Calculated properties

With DFT-r2SCAN, we obtain for LaMgIn in #194 (no spin) a density of 5.38 g/cm³, a cohesive energy of 3.15 eV/atom and a states at Fermi level of 0.242 per eV per atom.

Calculations on Mn5Co7B6 in #25 with DFT-r2SCAN yield a formation energy of -0.33 eV per atom.

Calculations on CsYF4 in #69 with DFT-r2SCAN yield a formation energy of -3.95 eV per atom.

Calculations on UReCN in #62 with DFT-r2SCAN yield a largest atomic moment of 1.37 μB, a magnetisation of 0.43 T, a size of the spin polarisation at Fermi level of 62 % and a lead of parallel spins over the best other order of 17 meV per magnetic atom.

Calculations on Sr2I3 in #186 with r²SCAN+rVV10 yield a density of 4.66 g/cm³, an energy above competing phases of 10 meV/atom and a cohesive energy of 3.39 eV/atom.

With DFT-PBE, we obtain for Li2MnSiO4 (lithium manganese silicate) in #36 a density of 3.08 g/cm³, an energy above competing phases of 16 meV/atom and a cohesive energy of 5.26 eV/atom.

Calculations on SrPdF6 in #166 with DFT-r2SCAN yield a calculated band gap of 2.47 eV.

With a fit to the RPA's screening (on r²SCAN's bands), we obtain for ZnInGaS4 in #160 an inverse range of the screening of 1.26 Å⁻¹.